Computed values

formula & space group & case & functional & remark & result \\
\hline
Nd4 O8 Pb1 Sr1 & Amm2, No. 38 & +1.5% (010) biaxial strain & GGA-PBE & - & longest Pb bond length in the first coordination shell 2.382 Å; out-of-plane strain ε$_{⊥}$ for the (010) orientation -0.657 % \\
Ba2PbTiO6 & Pmm2 & - & r²SCAN & - & longest Pb bond length in the first coordination shell 2.199 Å \\
Ge1 Pb1 S1 Se1 & Pmc2$_{1}$, No. 26 & - & GGA-PBEsol & - & longest Pb bond length in the first coordination shell 3.558 Å \\
ordered PbSnSe$_{0.5}$S$_{0.5}$Te & Pm, No. 6 & +0.5% (001) biaxial strain & GGA-PBE & - & longest Pb bond length in the first coordination shell 3.435 Å; out-of-plane strain ε$_{⊥}$ for the (001) orientation -0.563 % \\
orthorhombic CsPbBr$_{3}$ & - & - & r²SCAN & - & longest Pb bond length in the first coordination shell 3.238 Å \\
Fe1 O6 Pb2 Ta1 & Pmm2, No. 25 & -2% (010) biaxial strain & GGA-PBE & not the ground state & longest Pb bond length in the first coordination shell 2.880 Å; out-of-plane strain ε$_{⊥}$ for the (010) orientation 1.669 % \\
Br2 Pb1 & Cmce, No. 64 & +0.5% (001) biaxial strain & rev-vdW-DF2 & - & longest Pb bond length in the first coordination shell 3.063 Å \\
Bi1 Fe1 O6 Pb1 Ti1 & Imm2, No. 44 & -1.5% (100) biaxial strain & r²SCAN & - & longest Pb bond length in the first coordination shell 2.802 Å; out-of-plane strain ε$_{⊥}$ for the (100) orientation 0.799 % \\